Calculated properties

Be₄BPS₄(11-20) (space group No. 160) | DFT-r2SCAN | surface energy: 0.8 J/m2
Hf9C4N6 (space group C2/c), interstitial He | DFT-r2SCAN | binding energy of one added He atom: -0.65 eV | volume that one added He atom takes up: 1.6 Å³ | change of the cell's net moment with one He atom added: 0.00 μB
InTi₂OTe₂ (space group No. 123) | DFT-r2SCAN | volume: 23 Å³/atom
BiScS₃ (space group No. 62) | HSE06+D3 | calculated least direct gap: 2.17 eV | calculated band gap with spin-orbit coupling: 1.78 eV | density: 5.26 g/cm³ | energy above competing phases: 6 meV/atom